Simulation summary

- Co8Pt (space group Cmcm), (010) surface: r2SCAN+rVV10 surface energy σ 2.5 J m⁻²
- beta-tantalum oxynitride: r2SCAN+rVV10 ρ 11.02 g cm⁻³, E_hull (compound itself excluded from the hull) -81 meV per atom, E_coh 7.57 eV/atom
- BaC4O4 (barium squarate) (space group I4/mcm): HSE06 hybrid DFT computed bandgap 4.1 eV
- VBaTlO4 (space group Pnma), (101) facet: r2SCAN+rVV10 EA (semi-local DFT) 2.38 eV, E_vac − E_VBM (semilocal DFT) 6.14 eV
- Al3CoY3 (space group C2/m): r2SCAN meta-GGA volume 22 Å³/atom
- TaCu2KSe4 (space group Ama2): r2SCAN meta-GGA ρ 5.24 g cm⁻³, E_hull (compound itself excluded from the hull) -1 meV per atom, E_coh 4.20 eV/atom
- Ag4MgSc3 (space group R-3m), (11-20) facet: r2SCAN meta-GGA surface energy σ 1.2 J m⁻²
- Zr4HfO (space group C2/c), (20-1) facet: r2SCAN meta-GGA surface energy σ 1.9 J m⁻²